Computed values

With r2SCAN, we obtain for Hf3VAl2C2 in P3m1, No. 156 a lattice constant a of 3.180 Å, a lattice constant c of 14.02 Å, a density of 8.985 g/cm³, a mean distance to the nearest neighbour of 2.364 Å and a shortest distance between two atoms of 2.098 Å.
Calculations on a neutral copper monovacancy (v_Cu) in VCuGa2 in P4/mmm, No. 123 (32-atom cell, from the pure elements) with PET-OMat-S (machine-learned potential) yield a defect formation energy of 0.68 eV.
Calculations on scandium on the indium site (Sc_In) in AgInSe2 in R-3m, No. 166 (1 in 7) with TM (remark: doubtful: it includes the strain energy of another functional's geometry) yield a substitution energy of -2.79 eV.
With r²SCAN+rVV10, we obtain for VWCo2Ge2 in Pmn21, No. 31 a density of states within about 0.4 eV of the Fermi level of 0.686 states/eV per atom and an energy of mixing from VCoGe and WCoGe in the Pnma structure of -7.646 meV/atom.
With rev-vdW-DF2, we obtain for TaW2S4Te2 in Cm a density of states within about 0.4 eV of the Fermi level of 0.390 states/eV per atom.
Calculations on Cr2Ta2C3 in P-1, No. 2 with HSE06 yield a density of states within about 0.4 eV of the Fermi level of 0.283 states/eV per atom.
Calculations on Ti2TaMn3 in P4/mmm with AM05 (remark: doubtful: it includes the strain energy of another functional's geometry) yield an energy of formation of -0.27 eV per atom.
With HISS, we obtain for the (100) facet of YHOSe in P21/m, No. 11 (10.3 Å film) a theoretical band gap of 3.62 eV.
With MS0, we obtain for gold on the calcium site (Au_Ca) in K2NiF4-type Ca2SiO4 (1 in 10) (remark: doubtful: it includes the strain energy of another functional's geometry) a substitution energy of 8.93 eV.
With r2SCAN, we obtain for Ga-III in I4/mmm a density of states within about 0.2 eV of the Fermi level of 0.339 states/eV per atom and a mean Fermi velocity of 18.18 10⁵ m/s.
Calculations on Sr2Ag2TeSBr2 in Imma, No. 74 with HSE06 (remark: doubtful: the cell and its end members may not have kept one structure) yield an energy of mixing from SrAgTeBr and SrAgSBr in the P4/nmm structure of 11.46 meV/atom.
With PBEsol, we obtain for a neutral indium monovacancy (V_In) in InBPAs in Pmm2, No. 25 (32-atom cell) a density of states within about 0.4 eV of the Fermi level of 0.182 states/eV per atom.
With B1WC, we obtain for magnesium on the ruthenium site (Mg_Ru) in SrRu2O6 in P-31m, No. 162 (25% Mg) (remark: doubtful) a theoretical gap between filled and empty levels of 0.167 eV.
Calculations on CaCu3Si2Ge2O12 in C2/m, No. 12 with LDA (remark: doubtful: it includes the strain energy of another functional's geometry) yield an energy of formation of -2.11 eV per atom.
Calculations on the (001) facet of RhAsP in P21, No. 4 (13.7 Å film) with HSE06 (remark: doubtful) yield a work function of 5.09 eV.
Calculations on rhenium on the silicon site (Re_Si) (site 2 of 2) in coesite (SiO2) (1 in 8) with SCAN yield a theoretical widest gap near the Fermi level of 2.838 eV and a theoretical gap between filled and empty levels of 1.480 eV. When undoped SiO2 (amorphous) is measured, the band gap is 8.8 eV (photoconductivity threshold taken as the gap).
With HSE03, we obtain for the (10-10) facet of SrNiCu2Ga4 in R-3m, No. 166 (4.7 Å film) a theoretical band gap of 0.00 eV.
Calculations on the (100) facet of SrRhNiSb2 in P4/nmm, No. 129 (6.7 Å film) with HLE17 yield a theoretical band gap of 0.00 eV.
With r2SCAN, we obtain for Li6SnSi2F18 in P3, No. 143 an energy of mixing from Li2SnF6 and Li2SiF6 in the P321 structure of 3.445 meV/atom.
Calculations on RuCoCuAl in F-43m, No. 216 with HISS yield a theoretical band gap of 0.00 eV.
With PBEsol, we obtain for Ca2Ir2GaAl in C2/c, No. 15 a density of states within about 0.4 eV of the Fermi level of 0.410 states/eV per atom.
With PBEsol, we obtain for the (100) facet of LaMn2SiN in Cmcm, No. 63 (3.8 Å film) (remark: not the ground state) a net moment of 0.84 μB per atom.
Calculations on a neutral Li interstitial in Ca5MgS6 in C2/m (36-atom cell, from the pure elements) with PBEsol yield a defect formation energy of 0.89 eV.
Calculations on neutral interstitial antimony (Sb_i) in Sb8Te3 in C2/m, No. 12 (33-atom cell, Sb-rich) with PET-OMAD-S (machine-learned potential) (remark: doubtful: it includes the strain energy of another functional's geometry) yield a defect formation energy of 1.46 eV.